{"formula": "La2YAg", "sg": "Imm2, orthorhombic", "xc": "r²SCAN", "number of interstitial electrons per formula unit": 0.09}
{"formula": "SrLaAl4", "sg": "F-43m, cubic", "xc": "r²SCAN", "per-atom electron population of the occupied La(5d) states": 2.5, "barycentre of the filled part of the La 5d band referenced to the Fermi energy [eV]": -2.00, "per-atom electron population of the occupied La(4f) states": 0.2, "barycentre of the filled part of the La 4f band referenced to the Fermi energy [eV]": -1.33, "per-atom electron population of the occupied Al(3p) states": 2.2, "barycentre of the filled part of the Al 3p band referenced to the Fermi energy [eV]": -2.66}